First-principles data

At the PET-OMAD-S (machine-learned potential) level, AgAu3Cd4Sb4 [P-43m] shows an E_form of -0.08 eV/atom. Experiment gives CdF2 (Fm-3m) a formation enthalpy of -700.4 kJ/mol (C1 (fluorite), 298.15 K). At the DFT (LDA) level, cubic CdF2 (remark: doubtful: it includes the strain energy of another functional's geometry) shows an E_form of -2.30 eV/atom. Experimentally, SbI3 (R-3) has a formation enthalpy of -24 kcal/mol (298 K). According to DFT (LDA), trigonal SbI3 (remark: doubtful: it includes the strain energy of another functional's geometry) has an E_form of -0.70 eV/atom. According to DFT-PBE, AgBiMo2O8 [I-4] has an E_form of -1.63 eV/atom. According to SevenNet-l3i5 (machine-learned potential), Sn2Ge4Te3Se3 [No. 8] has an E_form of -0.22 eV/atom. According to PET-OMAD-S (machine-learned potential), Au2In4Ag3Sn [Amm2] has an E_form of -0.03 eV/atom. In the lab, In2O3 (Ia-3) shows a formation enthalpy of -1.919 eV/atom (298 K). According to MACE-MPA-0 (machine-learned potential), In2O3 [No. 12] has an E_form of -1.67 eV/atom. According to DFT (LDA), Zr2NbCN2 [No. 44] (remark: doubtful: it includes the strain energy of another functional's geometry) has an E_form of -1.58 eV/atom. According to DFT-PBE, CdHfCl6 [No. 146] (remark: doubtful: it includes the strain energy of another functional's geometry) has an E_form of -1.64 eV/atom. According to DFT-PBEsol, Fe4Ni [No. 139] (remark: doubtful: it includes the strain energy of another functional's geometry) has an E_form of 0.05 eV/atom. According to SevenNet-0 (machine-learned potential), InGaAl2O6 [No. 8] has an E_form of -2.35 eV/atom. At the PW91 level, LuScSbBi [R3m] (remark: doubtful: it includes the strain energy of another functional's geometry) shows an E_form of -0.86 eV/atom.